hexagonal SiC (4H, P6₃mc) containing 7.6×10²⁰ Mg atoms/cm³ in place of 1.56% of the C atoms, periodic array of neutral dopants, site beside 4 Si (hexagonal), at the undoped r2SCAN lattice, site symmetry m, no spin-orbit coupling by TASK on r²SCAN geometries (remark: not checked against measurements; another form is close in energy, and other methods may prefer it) => shift on doping of the fourth-lowest level into which the conduction band edge splits (minority spin) 0.294 eV, spectral weight of the fourth-lowest level into which the conduction band edge splits (minority spin) 8 %
4H-SiC:Cd (P63mc, [Cd] = 3.0×10²¹ cm⁻³, 6.25% of C sites), periodic array of neutral dopants, site beside 4 Si (hexagonal), at the undoped r2SCAN lattice, site symmetry 3m, no spin-orbit coupling by TASK on r²SCAN geometries (remark: not checked against measurements; the structure may be peculiar to so small a cell; another form is close in energy, and other methods may prefer it; the conduction band edge is ill-defined) => doping-induced shift of the fourth-lowest split conduction-band-edge level 0.523 eV, weight in the spectral function of the fourth-lowest split conduction-band-edge level 9 %
MgZnO2 (Pmc2₁) with 12.5% Mo substitution for Mg (2.6×10²¹ cm⁻³), ordered alloy, periodic array of neutral dopants, at the undoped r2SCAN lattice, site symmetry 1, no spin-orbit coupling by LAK on r²SCAN geometries (remark: not checked against measurements; the host is distorted throughout the cell; another form is close in energy, and other methods may prefer it; the conduction band edge is ill-defined) => shift on doping of the fourth-lowest level into which the conduction band edge splits (majority spin) 0.732 eV, spectral weight of the fourth-lowest level into which the conduction band edge splits (majority spin) 37 %, shift on doping of the fifth-lowest level into which the conduction band edge splits (majority spin) 1.291 eV, spectral weight of the fifth-lowest level into which the conduction band edge splits (majority spin) 7 %
4H-SiC:V (P63mc, [V] = 1.3×10²¹ cm⁻³, 2.78% of Si sites), periodic array of neutral dopants, site beside 4 C (quasi-cubic), at the undoped r2SCAN lattice, site symmetry m, no spin-orbit coupling by TASK on r²SCAN geometries (remark: not checked against measurements; another form is close in energy, and other methods may prefer it; the conduction band edge is ill-defined) => shift on doping of the fourth-lowest level into which the conduction band edge splits (majority spin) 0.852 eV, spectral weight of the fourth-lowest level into which the conduction band edge splits (majority spin) 9 %
2H-WSe2:Br (P63/mmc, 6.25% Se-site substitution, [Br] = 2.0×10²¹ cm⁻³), bulk layered crystal, periodic array of neutral dopants, at the undoped r2SCAN+rVV10 lattice, no spin-orbit coupling by HSE06 on r²SCAN+rVV10 geometries (remark: not checked against measurements) => doping-induced shift of the fourth-lowest split conduction-band-edge level 0.193 eV, weight in the spectral function of the fourth-lowest split conduction-band-edge level 8 %
4H-SiC:Mg (P63mc, [Mg] = 3.0×10²¹ cm⁻³, 6.25% of C sites), periodic array of neutral dopants, site beside 4 Si (quasi-cubic), at the undoped r2SCAN lattice, site symmetry 1, no spin-orbit coupling by HSE06 on r²SCAN geometries (remark: not checked against measurements; the structure may be peculiar to so small a cell; another form is close in energy, and other methods may prefer it; the conduction band edge is ill-defined) => doping-induced shift of the fourth-lowest split conduction-band-edge level 0.221 eV, weight in the spectral function of the fourth-lowest split conduction-band-edge level 13 %, shift on doping of the fifth-lowest level into which the conduction band edge splits 0.291 eV, spectral weight of the fifth-lowest level into which the conduction band edge splits 14 %, shift on doping of the sixth-lowest level into which the conduction band edge splits 0.531 eV, spectral weight of the sixth-lowest level into which the conduction band edge splits 9.0 %